DFT results

Formula & Space group & System & Functional & Remark & Volume [Å³/atom] \\
\hline
tetragonal Hf$_{2}$GeN$_{4}$ & I$\bar{4}$2d & uniaxially strained by -1.2% along [001] & DFT-HSE06 & - & 12.6 \\
monoclinic Sn$_{2}$Pt$_{2}$S$_{6}$TeSe & Cm & - & rVV10 & doubtful: it relaxed to a cell whose proportions differ from the given one's by over 8% & 22.7 \\
TaRhNi4 & F-43m & -0.75% biaxial strain in the (001) plane & r2SCAN+rVV10 & - & 11.7 \\
Y2H2Te3Se & Pm & - & HSE06+D3 & - & 29.0 \\
BeMg3O4 & I-42m & - & MS-PBEl & - & 10.7 \\
orthorhombic Rh$_{5}$Al$_{3}$ & Cmmm & - & vdW-DF-cx & - & 13.6 \\
hexagonal Mg$_{3}$RuGa$_{3}$Ge$_{2}$ & P$\bar{6}$2m & - & DFT (LDA) & - & 16.8 \\
cubic Fr$_{2}$TiCl$_{6}$ & Fm$\bar{3}$m & - & DFT-PBEsol & - & 30.8 \\
hexagonal NaTlSe$_{2}$ & P$\bar{6}$m2 & - & r2SCAN-L & - & 29.6 \\
orthorhombic La$_{2}$PtAl & Amm2 & - & rev-vdW-DF2 & doubtful: it relaxed to a cell whose proportions differ from the given one's by over 8% & 27.0 \\
monoclinic zirconium disulphide (ZrS$_{2}$) & P2$_{1}$/m & - & PET-OMAD-S (machine-learned potential) & - & 19.5 \\
tetragonal Nb$_{2}$PtAu & P4/mmm & - & DFT (LDA) & - & 16.2 \\